Computed values

gaseous PtBr2(CO)2, name: dibromodicarbonylplatinum | binary-encounter-Bethe (BEB) theory on Hartree-Fock orbitals with an ωB97M-V threshold (remark: not checked against measurements; Hartree-Fock's electronic state may differ from DFT's) | maximum total electron ionization cross section σ_max: 17.7 Å² | incident electron energy at maximum ionization cross section: 74 eV
clean surface of amorphous Al2O3, reaction AlCl3(PMe3)* + 3 H* (on O) → Al vacancy holding 3 H + AlCl3(PMe3)(g) at a top Al atom (originally bonded to 3 O), in-plane supercell area: 1.11 nm2 | r²SCAN+rVV10 (remark: not checked against measurements; a state may be metastable; one patch of a glass that a learned potential made) | E_des of the etch product: 2.27 eV
isolated slab with 6 metal-atom layers built from bulk P42/nmc HfO2 in the (110) orientation, Miller indices refer to a 3.6 × 3.6 × 5.2 Å cell, 2 O per 26 Å² cell on each surface replaced by 2 F each | r²SCAN+rVV10 (remark: not checked against measurements; it may have no barrier to the lower form; only metastable) | mean cation–F bond length for 2-coordinate F at the surface: 2.10 angstrom | average Bader charge of surface F_2c: -0.73 e | mean cation–O bond length for 3-coordinate O at the surface: 2.09 angstrom | average Bader charge of surface O_3c: -1.32 e
the gas-phase ion-pair formation e⁻ + VH3 → VH2⁺ (rearranged) + H⁻ + e⁻ | PBE0-D3(BJ)//ωB97X-D3(BJ) (remark: not checked against measurements) | thermodynamic threshold (T = 0 K): 8.29 eV
amorphous In-Ga oxide (In:Ga = 1:1), Ga atom (bonded to 6 O; 3.29 Å from the defect) at an O vacancy (charge 0; the missing O was bonded to 1 In and 2 Ga; nearest metals Ga at 1.6 Å, In at 1.6 Å, Ga at 2.7 Å, Ga at 3.0 Å and In at 3.2 Å) | r²SCAN (remark: not checked against measurements; a learned potential made the glass; with the core hole its sign may differ) | initial-state gallium 1s core-electron binding energy minus its mean value in the film without defects: -0.11 eV | initial-state Ga 1s core-level binding energy shift relative to the same atom in the defect-free structure: -0.02 eV
IrAl (space group Pm-3m), free-standing wire, 0.96 nm across and running along [111],, wire stoichiometry Al14Ir14, 28 atoms in the 1D unit cell, temperature 300 K, axial current flow | r²SCAN (remark: not checked against measurements; magnetic here, unlike the bulk, perhaps spuriously; functionals differ widely on its moments; another spin state competes; the k-mesh may miscount a channel) | ballistic conductance G_b: 3.75 G₀ | area-normalized ballistic conductance: 0.401 ×10¹⁵ S/m² | (G_bal/A)/(G_bal/A)_bulk: 1.30 | fraction of bulk conductivity at the same constant scattering time: 0.561 | majority-spin ballistic conductance fraction G_maj/(G_maj + G_min): 29 %
Si(111) surface with every top-layer atom capped by a single Cl, recoil ejection of SiCl from the surface, recoil: 8.435 eV to whole SiCl, direction: outward normal, Si-Si bonds to surface: 3, depth of group's Si below highest atom: 2.06 Å, cell: 1.15 nm², temperature: 0 K, one trajectory | r²SCAN molecular dynamics | maximum restoring force on SiCl: 4.55 eV/Å | upward displacement of the SiCl at maximum restoring force: 1.09 angstrom | outgoing polar angle θ_out of SiCl at the point of escape: 3 degrees | lateral kinetic energy of SiCl as it clears the surface: 0.00 eV | E_kin (rot. + vib.) of the outgoing SiCl as it escapes the surface: 0.13 eV | instantaneous kinetic energy of the substrate atoms as the SiCl breaks clear: 1.09 eV
a free-standing (101) film of 5 cation layers cut from rutile (P42/mnm) TiO2, bare | one-shot HSE06 on r²SCAN+rVV10 orbitals and geometries (remark: not checked against measurements; one-shot gaps come out too wide in this compound; the k-mesh can miss a band edge) | electron affinity averaged over both surfaces: 3.62 eV | theoretical band-gap energy (counting any surface states): 3.98 eV
Al(NMe2)3 adsorbed on α-quartz SiO2(0001) with 9.7 geminal silanols per nm², coverage 0.70 per nm², intact | r²SCAN+rVV10 (remark: at best metastable, as a reacted form is lower in r2SCAN+rVV10) | shortest nonbonded H···O distance between adsorbate H and surface O: 2.54 angstrom
gas-phase dissociative ionization e⁻ + SiMe2(SH) → SiMe(SH)⁺ + CH3 + 2 e⁻ | CCSD(T)//ωB97X-D3(BJ) (remark: not checked against measurements) | thermodynamic threshold (T = 0 K): 10.46 eV
CsCl-type LaIn (space group Pm-3m), r2SCAN structure | r²SCAN + spin-orbit coupling (remark: the lattice has imaginary phonons at 295 K in one or more functionals) | resistivity–mean free path product, constant-λ approximation: 32.5 ×10⁻¹⁶ Ω m²
dangling bond on a Ga atom back-bonded to two As and one O, near the interface between Al2O3 and GaAs(001) terminated by Ga, 0.8 Å into the GaAs from interface 1, the upper cation-terminated (001) face of GaAs against Al2O3, total charge 0, reaction: Ga• + H2 → Ga-H + H | RPBE (remark: one path at one site in one model; the released atom ends up bonded, not free; the H2 is bound to the site; not checked against measurements) | forward reaction barrier: 0.70 eV | reverse barrier: 0.59 eV | energy of the final state relative to the initial state: 0.11 eV
3R-MoS2, Cu_Mo defect, Δμ_i = 0 for all elements, relative to the elemental phases | r²SCAN+rVV10 with HSE06 band edges (remark: not checked against measurements) | defect formation energy at mid-gap: 5.79 eV | defect charge state q (E_F at midgap): -1 e
vapor-phase ligand metathesis of BBr3 with AlCl3 giving BBr2Cl and AlBrCl2 | PW6B95-D3(BJ)//ωB97X-D3(BJ) (remark: not checked against measurements) | heat of reaction ΔH at 298 K: -10.1 kJ mol⁻¹
amorphous Al3O3N, one H2 molecule | transition-state theory on r²SCAN+rVV10 (remark: not checked against measurements; a learned potential made the glass; for the intact gas, which may also react with the glass; uncertain by an order of magnitude or more; a real film may be far more permeable) | lg P at 25 °C (permeability P in mol/(m·s·Pa), dilute permeant, median over 5 cells): -53.7 | lg P at 200 °C (permeability P in mol/(m·s·Pa), dilute permeant, median over 5 cells): -39.0 | lg P at 400 °C (permeability P in mol/(m·s·Pa), dilute permeant, median over 5 cells): -31.5
Nb_Mo-V_Te defect pair in a free-standing 2H-MoTe2 monolayer | r²SCAN+rVV10 (remark: a lower bound, as the guest's own compounds aren't counted; not checked against measurements) | formation energy in charge state 0, Mo-rich conditions, with Nb in equilibrium with bcc Nb: 1.55 eV | formation energy in charge state 0, Te-rich conditions, with Nb in equilibrium with bcc Nb: 1.22 eV